DFT results

RuO2 on BeTe(001) was studied in r²SCAN, where its interface energy equals -4.01 J m-2.
Within r²SCAN, ZrC on InAs(110) is found to have an interface energy of 0.219 J m-2.
Within r²SCAN, the Sn/In2AsP (001) contact is found to have an interface energy of 0.339 J m-2.
the AuGa2/InP (110) contact was studied in r²SCAN, where its interface energy equals 0.644 J m-2.
Tb on BP(110) was studied in r²SCAN, where its interface energy equals -1.53 J m-2.
Sb on GaAs(110) was studied in r²SCAN, where its interface energy equals 0.599 J m-2.
the interphase boundary between Au and Os was studied in r²SCAN, where its interfacial energy equals 1.50 J m-2 and its separation work per unit interface area equals 2.59 J m-2.
Within r²SCAN, the Y/InGaP2 (110) contact is found to have an interface energy of -3.72 J m-2.
Within r²SCAN, the C49-TiSi2/BP (001) contact is found to have an interface energy of 1.20 J m-2.
Pt2Ge on InGaAs2(110) was studied in r²SCAN, where its interface energy equals 0.445 J m-2.
Within r²SCAN, the Ti5Ge3/ZnS (110) contact is found to have an interface energy of -0.240 J m-2.
Within r²SCAN, the HfC/Ga2AsSb (110) contact is found to have an interface energy of 0.446 J m-2.
Cu on CdSe(10-10) was studied in r²SCAN, where its interface energy equals 0.999 J m-2.
Within r²SCAN, ZrGe on Ge(110) is found to have an interface energy of 1.16 J m-2.
Within r²SCAN, the Sr/ZnS (110) contact is found to have an interface energy of -3.95 J m-2.
the Ni3Ge/Ge (001) contact was studied in r²SCAN, where its interface energy equals 0.977 J m-2.